Calculated properties

At the scalar-relativistic MP2 level, an isolated system of one neutral copper atom and one neutral technetium atom (most stable electronic state found, E = 0 for the dissociated atoms) (remark: not checked against measurements; less sure, as one determinant describes the pair poorly) shows an interaction potential at an internuclear distance of 0.9 Å of 194.6 eV, an interaction potential at an internuclear distance of 1 Å of 119.9 eV, an interaction potential at an internuclear distance of 1.1 Å of 74.41 eV, an interaction potential at an internuclear distance of 1.2 Å of 46.18 eV and an interaction potential at an internuclear distance of 1.5 Å of 11.52 eV. According to r²SCAN+rVV10 on rescaled rev-vdW-DF2 geometries, O in place of one Si atom in the top plane of the Si-terminated hexagonal MoSi2(10-11) surface (O relaxes off the site) (remark: the same calculation in rev-vdW-DF2 missed its lab check on pure metals; metastable, as the impurity lies lower away from the site) has a ΔE for host + H2O(g) → host with O replacing one Si + H2(g) + Si(s) of 0.31 eV and a segregation energy ΔE_seg referenced to a like site 4.5 Å beneath the surface (negative values favour this site) of -2.79 eV. According to r²SCAN+rVV10//rev-vdW-DF2, the reaction Mo(N(CH3)2)4* + H* → Mo(N(CH3)2)3* + HN(CH3)2* on Mo(110) (remark: the same calculation in rev-vdW-DF2 missed its lab check) has an activation energy relative to the separately adsorbed reactants of 1.47 eV. At the DFT (PBEsol) level, ScRuSi [P-62m] (r2SCAN structure) shows an a-axis ρ₀λ figure of merit in the constant-mean-free-path approximation of 109 ×10⁻¹⁶ Ω m², a c-axis ρ₀λ figure of merit in the constant-mean-free-path approximation of 12.3 ×10⁻¹⁶ Ω m² and a constant-mean-free-path ρλ (harmonic mean over the three principal axes) of 30.1 ×10⁻¹⁶ Ω m². According to r²SCAN + transition-state theory with a kT/h prefactor, the •Si≡Si3 defect near the HfO2/Si(001) interface (0.6 Å into the Si from interface 1, the upper (001) face of Si against HfO2, total charge +1, reaction: among the atoms of Si-H + H on an anion, a step that breaks Si-H and O-H and forms Si-H and O-H) (remark: one path at one site in one model; a more direct path may be much lower; the reactants have a lower arrangement; the same calculation in HSE06 missed its lab check) has a log10(k_forward [s⁻¹]), ZPE included, at 125 °C of -1.9 and a log10(k_forward [s⁻¹]), ZPE included, at 400 °C of 4.4. At the DFT (PBEsol) level, a free-standing 3.99 nm thick (110) film of CoAl [Pm-3m] (20 atomic layers, 300 K, current along [001]) (remark: not checked against measurements) shows a Sharvin conductance per unit width of 26.2 G₀/nm, a Sharvin conductance per unit area of 0.509 ×10¹⁵ S/m², a specific ballistic conductance (G/A) divided by its bulk value of 1.05 and a σ/σ_bulk (same constant τ) of 0.864. According to transition-state theory on rev-vdW-DF2//r²SCAN+rVV10, the reaction O-H* + WCl5 → O-WCl4* + HCl at a full inhibitor layer of acetylacetone (enol) (bound by Hacac + OH* → C5H7O2* + H2O; 3.6 per nm²) on amorphous Al2O3 with 7.2 OH per nm² (1.11 nm² cell, gas at 10 Pa) (remark: not checked against measurements; a surface atom is drawn up, over an unknown barrier; an unconfirmed saddle; one patch of a glass that a learned potential made; the slab has a lower form; with estimated vibrations) has an E_a(from adsorbed state, 400 °C) in the Arrhenius rate law of 1.56 eV, a log k (base 10, k in s⁻¹) for the surface reaction from the adsorbed state at 400 °C of 0.5, a log10 of the rate constant of the reverse reaction in s⁻¹ at 400 °C of 4.6 and a log10 of the reaction probability per impingement at T = 400 °C of -12.3. At the r²SCAN+rVV10 level, aluminum-doped Hf0.5Zr0.5O2 in the polar Pca2_1 phase, Al on 6.25% of cation sites with compensating V_O on 1.56% of O sites (coherent with the (001) plane of the polar phase at -1% biaxial strain, in its own most stable orientation, one SQS supercell (Hf15Zr15Al2O63)) shows an average QTAIM atomic charge of Al of 2.60 e, an average QTAIM atomic charge of Hf of 2.73 e, an average QTAIM atomic charge of Zr of 2.68 e and an average QTAIM atomic charge of O of -1.37 e. At the PBEsol ΔSCF on HSE06 geometries level, a Si atom (bonded to 4 O at 1.58 to 1.61 Å; 2.0 Å into the amorphous SiO2 from the interface) in a stack of nitrided SiO2 on the (11-20) face of 4H-SiC (remark: atoms' shifts narrowly missed their lab check; one small model of the interface; the frozen core made Si's shifts 12% too large in test molecules; includes this model's interface dipole) shows a Si 2p core-level shift with respect to the mean binding energy in the 4H-SiC interior of 2.07 eV, an initial-state Si 2p binding-energy shift, referenced to the average in the 4H-SiC interior of 0.66 eV and a screening contribution to the Si 2p binding energy shift relative to the average in the 4H-SiC interior of 1.41 eV. According to r2SCAN meta-GGA, N incorporated on the O sublattice adjacent to the O vacancy in wurtzite ZnO [#186] (q = +1) has a Bader partial charge q on one zinc atom lying 1.4 Å from the defect center of 1.08 e, a Bader partial charge q on one zinc atom lying 2.1 Å from the defect center of 1.22 e, a q_Bader(Zn) averaged over 2 atoms 2.9 Å from the defect center of 1.19 e, a q_Bader(Zn) averaged over 2 atoms 3.1 Å from the defect center of 1.21 e, a q_Bader(O) averaged over 2 atoms 3.6 Å from the defect center of -1.26 e and a Bader partial charge q on one zinc atom lying 3.9 Å from the defect center of 1.21 e. At the r2SCAN meta-GGA level, As on N's site in Si2ON2 [Cmc21] shows a number of unpaired electrons per defect of charge +2 of 0.0, a number of unpaired electrons per defect of charge +1 of 1, a number of unpaired electrons per defect of charge 0 of 0.0, a number of unpaired electrons per defect of charge -2 of 0.0 and an As site-projected magnetic moment inside the PAW augmentation sphere, defect charge +1 of 0.35 μ_B. At the transition-state theory on r²SCAN-D4//PBE0-D3(BJ) with Lindemann falloff level, the gas-phase reaction Al(CH3CH(CH3)O)(CH3)2 → Al(CH3)3 + CH3CHO (remark: the same calculation in ωB97M-V missed its lab check on main-group rates; the saddle lies below the separated products) shows a lg(k/s⁻¹) at 300 °C in 100 Pa of N2 of 0.1. According to RPBE, the asymmetric 45° grain boundary (11 -2 -9 -8)/(-3 10 -7 -12) in hcp Ru (remark: not checked against measurements) has a grain boundary energy (γ_gb) of 2.01 J/m2. According to HSE06 hybrid DFT, the Co interstitial in wurtzite GaN (charge +1, spin 1, about C3v symmetry, nucleus: Ga with 4 N at 1.94 to 1.97 Å, 3.98 Å from the atom with the most spin, mean of 3 alike) (remark: the isotropic part lacks core polarization) has a smallest-magnitude principal value of the ⁶⁹Ga hyperfine tensor of 11.1 MHz, an intermediate-magnitude principal value of the ⁶⁹Ga hyperfine tensor of 11.5 MHz and a principal value of A(⁶⁹Ga) with the greatest magnitude of 14.8 MHz. At the RPBE//rev-vdW-DF2 level, the reaction Co(cyclo[CCHCHCHCH])(Cp)* → Co(Cp)* + cyclo[CCHCHCHCH]* on Co/Si-terminated CoSi(100) (remark: this method puts whole depositions too far uphill) shows a reaction energy with each species adsorbed separately of -0.71 eV. According to r²SCAN+rVV10, a twofold-coordinated O with a dangling bond (bonded to two Hf) near the a-HfO2/monolayer-WSe2 interface (1.5 Å into the amorphous HfO2 from interface 1, total charge 0, reaction: O-H + H′2 → O-H′ + HH′) (remark: one path at one site in one model; not checked against measurements) has an initial-state energy relative to the isolated neutral passivated site and gas-phase H2 of -0.14 eV, a transition-state energy relative to the isolated neutral passivated site and gas-phase H2 of 3.57 eV and an E_FS relative to isolated neutral passivated site + H2(g) of -0.06 eV. At the transition-state theory on rev-vdW-DF2//r²SCAN+rVV10 (no better than guessing on published processes) level, the initial uptake of Mo(C6H6)2 after the inhibitor acetylacetone (enol) (100 Pa; a full layer wherever it stays) on pristine Mo(110) compared with an amorphous Si3N4 surface carrying 4.3 NH2 and 4.3 NH groups per nm² (P_prec = 10 Pa) (remark: this method missed its lab check on sticking probabilities; first steps on ideal surfaces, not a film's selectivity; one patch of a glass that a learned potential made; the limits are for a further step that takes 1 s or no time; the slab has a lower form; this approach missed its lab check on selectivity; uptake on Mo(110) is rough; uptake on Si3N4 may be too low) shows a lower bound on log10(r_uptake on Mo(110) / r_uptake on Si3N4) at 150 °C of -5.7, a lower bound on log10(r_uptake on Mo(110) / r_uptake on Si3N4) at 250 °C of -3.8, a lower bound on log10(r_uptake on Mo(110) / r_uptake on Si3N4) at 350 °C of -2.5, an upper limit of the common logarithm of the uptake rate on Mo(110) divided by that on Si3N4, 150 °C of -2.1, an upper limit of the common logarithm of the uptake rate on Mo(110) divided by that on Si3N4, 250 °C of -1.0 and an upper limit of the common logarithm of the uptake rate on Mo(110) divided by that on Si3N4, 350 °C of -0.4. At the PBE0-D3(BJ)//ωB97X-D3(BJ) level, the gas-phase dissociative ionization e⁻ + SnCl4(NCMe) → SnCl3(NCMe) + Cl⁺ + 2 e⁻ (NCMe: acetonitrile) (remark: not checked against measurements) shows a thermodynamic energy threshold E_thr at 0 K of 16.34 eV. According to optB88-vdW//PBE0-D3(BJ), the gas-phase reaction Al(CH3)2F → Al(CH3)F + CH3 (remark: not checked against measurements) has a ΔH_rxn at 298 K of 325.9 kJ mol⁻¹. At the transition-state theory on r²SCAN+rVV10 level, a single Ru adatom on the W_0.75Cu_0.25 top layer of W(110) (remark: not checked against measurements; the added element's arrangement is assumed) shows a single-path hopping rate in the most favorable direction at 25 °C of 3.4e-09 s⁻¹, a single-path hopping rate in the most favorable direction at 100 °C of 5.3e-05 s⁻¹, a single-path hopping rate in the most favorable direction at 250 °C of 3.2 s⁻¹ and a single-path hopping rate in the most favorable direction at 400 °C of 1400 s⁻¹. At the ωB97M-V//r²SCAN+rVV10 level, the reaction Al* + 3 F* + 2 H2(g) → Al vacancy + AlH2F(g) + 2 HF(g) at a top Al atom (originally bonded to 5 F) on amorphous AlF3 model (1.39 nm^2 surface supercell) (remark: r2SCAN+rVV10 missed its lab check on which materials etch; one site of one small amorphous model) shows a total reaction energy per atom removed of 7.46 eV. According to r²SCAN-D4//ωB97X-D3(BJ), gaseous AlMe2(NEtMe) (name: (ethylmethylamido)dimethylaluminium) (remark: not checked against measurements; the ion is at best metastable) has an adiabatic electron affinity E_ea of -0.05 eV and an anion vertical detachment energy of 0.56 eV. According to r2SCAN meta-GGA, a Zn atom (neighbours O at 1.99, 1.99, 2.07, 2.14 and 2.31 Å; H at 1.80 Å; nearest metal Zn at 2.50 Å; 1.8 Å from the defect) at interstitial H (charge 0; as H on metal; nearest metals Zn at 1.8 Å, Zn at 1.8 Å, Zn at 1.8 Å, In at 2.9 Å and Zn at 3.3 Å) in amorphous In-Ga-Zn-O (In:Ga:Zn = 5:1:6) (remark: a learned potential made the glass; the structure isn't a minimum in HSE06; the isotropic part lacks core polarization; this form is never the stable one in HSE06) has an isotropic ⁶⁷Zn hyperfine coupling constant of -29.9 MHz, a ⁶⁷Zn hyperfine principal value (smallest in magnitude) of -22.1 MHz, a principal ⁶⁷Zn HFCC (middle in magnitude) of -27.3 MHz and a largest-magnitude principal component of the zinc-67 hyperfine interaction of -40.2 MHz. At the ωB97M-V//PBE0-D3(BJ) level, the gas-phase reaction Mg(acac)2(AsH3) → Mg(acac)2 + AsH3 (acac: acetylacetonato) (remark: not checked against measurements; a ligand is only loosely held) shows a bond dissociation enthalpy, ΔH_298 of 11.8 kJ mol⁻¹, a Δ_rG (298 K, 1 bar) of -21 kJ mol⁻¹, a Δ_rG (500 K, 1 bar) of -46 kJ mol⁻¹ and a Δ_rG (700 K, 1 bar) of -70 kJ mol⁻¹. According to HSE06 hybrid DFT, Sb incorporated on the B sublattice in zinc blende BAs (+1 charge state with 1 unpaired e⁻) (remark: from a small supercell, whose images affect the defect strongly) has a d_Sb–As (3 nearest As) of 2.47 Å, a force constant k of the Sb–As stretch (3 nearest As atoms) of 11.4 eV/Å², an interatomic distance r(Sb–As) to the 4th closest As atom of 2.47 Å and a spring constant along the line from antimony to the 4th closest arsenic atom of 13.1 eV/Å². According to rev-vdW-DF2, Ir(211) with adsorbed NH3 has a d_min(N–Ir), adsorbate N to surface Ir of 2.14 Å and a maximum N-H bond length within the adsorbate of 1.03 Å. At the PBE0-D3(BJ)//ωB97X-D3(BJ) level, the gas-phase dissociation SiCl4(PMe3) → SiCl4 + PMe3 (remark: not checked against measurements) shows a bond cleavage energy at 0 K of 0.34 eV. At the scalar-relativistic r²SCAN level, an isolated system of one neutral silver atom and one neutral cesium atom (lowest electronic state identified) shows an energy of the HOMO with the atoms 0.35 Å apart of -5.70 eV, an energy of the HOMO with the atoms 0.4 Å apart of -5.46 eV, an energy of the HOMO with the atoms 0.45 Å apart of -4.58 eV, an energy of the HOMO with the atoms 0.5 Å apart of -4.29 eV, an energy of the HOMO with the atoms 0.6 Å apart of -4.39 eV and an energy of the HOMO with the atoms 0.7 Å apart of -3.76 eV. According to HISS, an O₂Si≡Si• centre near the SiO2/Si(110) interface (1.4 Å into the amorphous SiO2 from interface 1, total charge 0, reaction: Si• + NH3 → Si-NH2 + H) (remark: one path at one site in one model; the released atom ends up bonded, not free; an end point may not be fully relaxed; the path dips below its end; not checked against measurements) has an energy of the reaction-path end point relative to the neutral dangling bond and NH3 at infinite separation of -0.05 eV. According to PBEsol on HSE06 geometries, N incorporated on the C sublattice adjacent to the H interstitial in 4H-SiC (4H polytype, charge +1, spin 1/2, on the quasi-cubic site of C, about Cs symmetry, nucleus: Si with 4 C at 1.88 to 1.91 Å and 1 H at 2.00 Å, 2.0 Å from the atom with the most spin) (remark: this charge is never the stable one) has a net spin within the atom's Voronoi cell of 0.016 electrons. According to LAK on r²SCAN geometries, an O atom (bonded to 2 In and 1 Zn; 3.91 Å from the defect) at interstitial H (charge -1; as H on metal; nearest metals In at 1.8 Å, Ga at 2.0 Å, Ga at 2.6 Å, Zn at 2.8 Å and In at 3.4 Å) in amorphous In-Ga-Zn oxide (In:Ga:Zn = 5:1:3) (remark: such values missed their lab check; a learned potential made the glass; usually not the lowest form at this charge) has a ¹⁷O quadrupole coupling C_Q (eQV_zz/h) of 3.44 MHz. At the rev-vdW-DF2//r²SCAN+rVV10 level, the ligand transfer F* + BCl3 → Cl* + BFCl2, which hands Cl to a top In atom (originally bonded to 3 O and 3 F) on fluorinated In2O3(111) surface of the bixbyite phase at a F coverage of 3.4 nm⁻² (1.78 nm^2 surface supercell) (remark: not checked against measurements) shows an adsorption energy before reaction (negative if bound) of -1.47 eV, an energy of reaction between the separated reactants and the separated products of -0.92 eV, a reaction energy to the adsorbed products, referenced to the separated reactants, excluding desorption of -1.07 eV and a product desorption energy of 0.15 eV.